Computed values

Task: estimate the r2SCAN result for molybdenum phosphide (MoP) [P-6m2, hexagonal].
Answer: net magnetic moment 0.00 μB/atom

Q: What does r2SCAN+rVV10 give for Zr2As2Te [P4/nmm, tetragonal]?
A: The net magnetic moment is 0.00 μB/atom.

Q: What does r2SCAN give for Cu3InO6 [R-3]?
A: The net magnetic moment is 0.00 μB/atom.

Q: What does r2SCAN give for AgMg2F6 [C2/m, monoclinic]?
A: The net magnetic moment is 0.00 μB/atom.

Q: What does r2SCAN give for InSi6 [R3]?
A: The net magnetic moment is 0.00 μB/atom.

Task: estimate the r2SCAN result for ordered PrMn2Ge0.25Si0.75C [Pmm2, orthorhombic] (remark: 4f moments left out).
Answer: net magnetic moment 0.00 μB/atom

Q: What does r2SCAN+rVV10 give for Sr2ScO3Cl [C2/m]?
A: The net magnetic moment is 0.00 μB/atom.

Task: estimate the r2SCAN+U result for FeVSiO5 [C2/c, monoclinic].
Answer: net magnetic moment 0.38 μB/atom

Task: estimate the r2SCAN result for In2MoO3 [P21/c, monoclinic].
Answer: net magnetic moment 0.00 μB/atom

Task: estimate the r2SCAN result for MoCuSi2 [P4/nmm, tetragonal].
Answer: net magnetic moment 0.00 μB/atom

Task: estimate the r2SCAN result for W2CrCu3 [Pma2, orthorhombic].
Answer: net magnetic moment 0.00 μB/atom

Q: What does r2SCAN give for Ti3Mn4Ru2Ge3 [I4/mmm, tetragonal]?
A: The net magnetic moment is 0.00 μB/atom.

Q: What does r2SCAN give for Mg2MoO5 [I4/mmm, tetragonal]?
A: The net magnetic moment is 0.00 μB/atom.

Task: estimate the r2SCAN+rVV10 result for Ag2ScSbO5 [Imm2, orthorhombic].
Answer: net magnetic moment 0.00 μB/atom

Task: estimate the r2SCAN result for Mn8Si [P1, triclinic].
Answer: net magnetic moment 0.00 μB/atom

Q: What does r2SCAN give for Zr2WN4 [P21, monoclinic]?
A: The net magnetic moment is 0.00 μB/atom.